First-principles data

1. film of hexagonal CuAlO₂(101̄0) on SrHCl(001): r²SCAN+rVV10 work of separation 0.285 J/m², shortest distance across 2.96 Å, interface dipole 0.0116 eV
2. film of Ti₂AlC(0001) on SiC(111)A [F4̄3m], fit 2: r²SCAN+rVV10 (remark: this method failed a lab check: work of separation) work of separation 5.38 J/m²
3. Cu(001) in contact with YOF(0001): r²SCAN+rVV10 (remark: this method failed a lab check: a work of adhesion's change between two substrates) work of separation 0.490 J/m², work of adhesion (at most twice the metal's surface energy) 0.493 J/m², contact angle 139 degrees
4. film of Mo(111) on WO₃(001): r²SCAN+rVV10 (remark: this method failed a lab check: work of separation) work of separation 2.00 J/m²
5. CuPd(110) in contact with SrHfO₃(001): r²SCAN+rVV10 (remark: this method failed a lab check: a work of adhesion's change between two substrates) work of separation 1.36 J/m², work of adhesion (at most twice the metal's surface energy) 1.36 J/m², contact angle 108 degrees
6. Im-3m Cr(100) on I4/mmm MoSi2(001): r²SCAN+rVV10 work of separation 3.87 J/m², shortest distance across 2.30 Å, contact potential -0.767 eV
7. film of PtS₂(0001) on BaSnF₆(112̄0): r²SCAN+rVV10 work of separation 0.238 J/m², shortest distance across 2.91 Å, interface dipole -0.0623 eV
8. film of Li(110) on AuSn₄(010): r²SCAN+rVV10 work of separation 1.62 J/m², shortest distance across 2.41 Å, contact potential -1.09 eV